Calculated properties

When cesium tellurate (Cs2TeO4) (No. 139) is calculated with PBEsol (remark: doubtful: it relaxed to a cell whose proportions differ from the given one's by over 8%), the elastic stiffness coefficient c13 is 18.78 GPa, the elastic stiffness coefficient c33 is 35.59 GPa, the elastic stiffness coefficient c44 is 15.13 GPa, the ν_H is 0.215, the speed of sound (longitudinal, polycrystalline) is 3.667 km s⁻¹ and the polycrystalline transverse sound velocity is 2.210 km s⁻¹.
When Ti3Te4 (No. 166) is calculated with rVV10, the elastic stiffness coefficient c13 is 25.18 GPa, the elastic stiffness coefficient c33 is 56.46 GPa, the elastic stiffness coefficient c44 is 6.71 GPa, the maximum local spin moment is 1.221 μB and the ν_H is 0.330.